Calculated properties

| Formula | System | Theory | Remark | Transition state energy E_TS (referenced to the free gas and pristine glass) [eV] | Barrier to reaction from the molecule's energetically most favourable state beside the bond [eV] |
|---|---|---|---|---|---|
| BPSG (Si28B6P4O75 model, Si:B:P = 14:3:2) | reaction Si-O + H2O → Si-OH + H-O of one molecule with one Si-O bond, one representative site, d(Si–O) = 1.64 Å, ∠Si–O–Si = 128°, attacked Si bound to 4 O, leaving O to 2 Si | PBE0-D3(BJ) on r2SCAN+rVV10 geometries | barely checked against measurements; the glass is a bond-switching model; probably about 0.2 eV too low, to judge by coupled cluster on molecules; a higher saddle may lie on the way | 1.31 | 1.75 |